Calculated properties

Ga2AgNb in P4/mmm
functional: DFT (r2SCAN)
rigidity modulus: 63.5 GPa
E: 165 GPa
Poisson's coefficient ν: 0.30
ρ: 8.74 g/cm^3
incompressibility K: 139 GPa
universal anisotropy index A^U: 0.19

Al4Rh3Ru in Pmmm
functional: DFT (r2SCAN)
rigidity modulus: 128 GPa
E: 322 GPa
Poisson's coefficient ν: 0.25
ρ: 8.15 g/cm^3
incompressibility K: 218 GPa
universal anisotropy index A^U: 0.00

Zn3Ir2Ni in Cmmm
functional: DFT (r2SCAN)
rigidity modulus: 85.0 GPa
E: 224 GPa
Poisson's coefficient ν: 0.32
ρ: 13.6 g/cm^3
incompressibility K: 207 GPa
universal anisotropy index A^U: 1.3

CuRb2Br3 in Pnma
functional: r2SCAN+rVV10
rigidity modulus: 9.7 GPa
E: 25.2 GPa
Poisson's coefficient ν: 0.29
ρ: 4.14 g/cm^3
incompressibility K: 19.9 GPa
universal anisotropy index A^U: 0.29

ScHfTi2N4 in P2/m
functional: DFT (r2SCAN)
rigidity modulus: 186 GPa
E: 452 GPa
Poisson's coefficient ν: 0.22
ρ: 7.45 g/cm^3
incompressibility K: 265 GPa
universal anisotropy index A^U: 0.06

VZnMg14O16 in Pmmm
functional: r2SCAN+U
rigidity modulus: 128 GPa
E: 307 GPa
Poisson's coefficient ν: 0.20
ρ: 3.94 g/cm^3
incompressibility K: 170 GPa
universal anisotropy index A^U: 0.10

Rh5Ge7 in I4mm
functional: DFT (r2SCAN)
rigidity modulus: 61.7 GPa
E: 164 GPa
Poisson's coefficient ν: 0.33
ρ: 8.74 g/cm^3
incompressibility K: 158 GPa
universal anisotropy index A^U: 0.26

SnRuCoMn in F-43m
functional: DFT (r2SCAN)
rigidity modulus: 83.3 GPa
E: 214 GPa
Poisson's coefficient ν: 0.29
ρ: 9.55 g/cm^3
incompressibility K: 167 GPa
universal anisotropy index A^U: 0.86

V2ZnO4 in Cm
functional: r2SCAN+U
rigidity modulus: 61.4 GPa
E: 166 GPa
Poisson's coefficient ν: 0.36
ρ: 5.12 g/cm^3
incompressibility K: 191 GPa
universal anisotropy index A^U: 0.55
measured: V2ZnO4 (Fd-3m): density = 5100 kg/m³

Cu2K3O4 in Cmcm
functional: DFT (r2SCAN)
rigidity modulus: 18.5 GPa
E: 48.8 GPa
Poisson's coefficient ν: 0.32
ρ: 3.46 g/cm^3
incompressibility K: 44.3 GPa
universal anisotropy index A^U: 3.7

SnAlAu4Cu2 in R-3m
functional: DFT (r2SCAN)
rigidity modulus: 13.3 GPa
E: 38.5 GPa
Poisson's coefficient ν: 0.44
ρ: 13.4 g/cm^3
incompressibility K: 109 GPa
universal anisotropy index A^U: 45

Sc2GeP in Cmcm
functional: DFT (r2SCAN)
rigidity modulus: 64.0 GPa
E: 157 GPa
Poisson's coefficient ν: 0.23
ρ: 4.22 g/cm^3
incompressibility K: 97.0 GPa
universal anisotropy index A^U: 0.49

Fe2La2Ge2C in C2/m
functional: DFT (r2SCAN)
rigidity modulus: 49.9 GPa
E: 124 GPa
Poisson's coefficient ν: 0.25
ρ: 6.80 g/cm^3
incompressibility K: 77.8 GPa
universal anisotropy index A^U: 1.1

C12H6F2N2O4Zn in Fdd2
functional: r2SCAN+rVV10
rigidity modulus: 8.0 GPa
E: 21.0 GPa
Poisson's coefficient ν: 0.32
ρ: 2.01 g/cm^3
incompressibility K: 16.7 GPa
universal anisotropy index A^U: 4.5

W2NCl8 in P-1
functional: r2SCAN+U+rVV10
rigidity modulus: 9.1 GPa
E: 22.7 GPa
Poisson's coefficient ν: 0.24
ρ: 4.12 g/cm^3
incompressibility K: 12.3 GPa
universal anisotropy index A^U: 2.8

C13H7Cl2FO2 in P2_1
functional: r2SCAN+rVV10
rigidity modulus: 4.9 GPa
E: 12.8 GPa
Poisson's coefficient ν: 0.32
ρ: 1.70 g/cm^3
incompressibility K: 11.5 GPa
universal anisotropy index A^U: 3.6

SrMnFeAs2 in I-4m2
functional: DFT (r2SCAN)
rigidity modulus: 27.3 GPa
E: 70.5 GPa
Poisson's coefficient ν: 0.29
ρ: 5.56 g/cm^3
incompressibility K: 56.2 GPa
universal anisotropy index A^U: 0.54

Pd5Ir in Cmmm
functional: DFT (r2SCAN)
rigidity modulus: 68.9 GPa
E: 186 GPa
Poisson's coefficient ν: 0.35
ρ: 13.6 g/cm^3
incompressibility K: 201 GPa
universal anisotropy index A^U: 0.67

Ir2Fe in P-3m1
functional: DFT (r2SCAN)
rigidity modulus: 140 GPa
E: 361 GPa
Poisson's coefficient ν: 0.29
ρ: 17.9 g/cm^3
incompressibility K: 284 GPa
universal anisotropy index A^U: 0.64

CsNiI3 in P63/mmc
functional: r2SCAN+U+rVV10
rigidity modulus: 7.3 GPa
E: 19.2 GPa
Poisson's coefficient ν: 0.31
ρ: 5.14 g/cm^3
incompressibility K: 16.9 GPa
universal anisotropy index A^U: 2.9

Rh2MgSr2 in Immm
functional: DFT (r2SCAN)
rigidity modulus: 25.4 GPa
E: 66.4 GPa
Poisson's coefficient ν: 0.31
ρ: 5.64 g/cm^3
incompressibility K: 56.4 GPa
universal anisotropy index A^U: 0.34

Al4Cu3Mn in P4/mmm
functional: DFT (r2SCAN)
rigidity modulus: 51.9 GPa
E: 137 GPa
Poisson's coefficient ν: 0.32
ρ: 5.61 g/cm^3
incompressibility K: 129 GPa
universal anisotropy index A^U: 7.3

Sr2MgS3 in Pnma
functional: DFT (r2SCAN)
rigidity modulus: 27.0 GPa
E: 68.6 GPa
Poisson's coefficient ν: 0.27
ρ: 3.32 g/cm^3
incompressibility K: 49.5 GPa
universal anisotropy index A^U: 0.28

CoNiO3 in P-1
functional: r2SCAN+U
rigidity modulus: 109 GPa
E: 278 GPa
Poisson's coefficient ν: 0.28
ρ: 6.02 g/cm^3
incompressibility K: 206 GPa
universal anisotropy index A^U: 0.05